Computed values

DFT-r2SCAN predicts that NaPrSe2O8 (space group P-1) has an isochoric specific heat at 298 K of 0.496 J/(g K). DFT-r2SCAN predicts that Sr2C3 (space group Fdd2) has an isochoric specific heat at 298 K of 0.443 J/(g K). DFT-r2SCAN predicts that chalcopyrite ZnGeP2 (space group I-42d) has an isochoric specific heat at 298 K of 0.436 J/(g K). DFT-r2SCAN gives Sm3TaO7 (space group C2221) an isochoric specific heat at 298 K of 0.295 J/(g K).